First-principles data

r2SCAN predicts that AgAu in #11 has a DOS within ~0.2 eV of E$_F$ of 0.245 states/eV per atom, a Fermi-surface average of v$_F$ of 12.42 10⁵ m/s, a shear modulus (VRH average) of 30.35 GPa, a polycrystalline Young's modulus (Hill) of 84.27 GPa, a ν$_{VRH}$ of 0.388 and a polycrystalline longitudinal sound velocity of 3.382 km s⁻¹. r2SCAN gives Ba2MgSeO6 in Fm-3m (+2.4% biaxial strain in the (001) plane, other dimensions held) a median of the optical transition energies of 9.555 eV, a strain-induced change in total energy of 11.36 meV atom⁻¹ and a mean in-plane normal stress in the tension-positive convention of 6.067 GPa.